Simulation summary

A neutral O interstitial in NbV3O8 [Cmmm] (24-atom cell) was studied in DFT (r2SCAN), where its density of states within about 0.4 eV of the Fermi level equals 0.196 states/eV per atom, its spin polarisation near the Fermi level equals 95.93 %, its net spin moment of the cell equals 6 μB and its largest spin moment on one atom equals 1.258 μB.

a (100)-oriented ZrGa2-type TiAl2 surface (slab thickness = 3.9 Å) was studied in DFT-PBE, where its surface energy equals 1.7 J/m².

Within DFT-PBEsol, a neutral O interstitial defect in rhombohedral CaHfAs2 [R-3m] (28-atom supercell under -0.5% (0001) biaxial strain ({111} of the parent cubic lattice)) is found to have a density of states within about 0.4 eV of the Fermi level of 0.195 states/eV per atom.

Within SCAN, trigonal ordered In0.5Ga0.5As [P3m1] is found to have a calculated band gap of 0.0 eV. In experiments on In0.5Ga0.5As (alloy, F-43m), the band gap is 0.81 eV.